Calculated properties

crystal & space group & functional & D(EF) [per eV per atom] \\
\hline
Ta4ZnB & P4/mcc & r2SCAN & 0.49 \\
Hf2Ir & Fd-3m & r2SCAN & 0.87 \\
SrPdGa2 & R-3m & r2SCAN & 0.54 \\
ZrMn6Sn4Ge2 & P6/mmm & r2SCAN & 0.80 \\
AgSn3Se6 & R3 & r²SCAN+rVV10 & 0.56 \\
tulameenite (FePt2Cu) & - & r2SCAN & 0.29 \\
Pd4As3Se5 & R3 & r2SCAN & 0.44 \\
Cu4Sn2S5 & R-3m & r2SCAN & 0.49 \\
SrAu5Al3 & Cmcm & r2SCAN & 0.34 \\
AgSeF6 & Fm-3m & r2SCAN & 0.16 \\
Zr2PdAs2 & P63/mmc & r2SCAN & 0.15 \\
V7Au & Pm-3 & r2SCAN & 1.19 \\
Ag3CrF7 & Cmmm & r²SCAN+U & 0.41 \\
Ca12MgPd5 & Immm & r2SCAN & 0.66 \\
Sr4Zn3Al & Pmm2 & r2SCAN & 0.75 \\
La6Pt13Zn4 & Im-3m & r2SCAN & 0.43 \\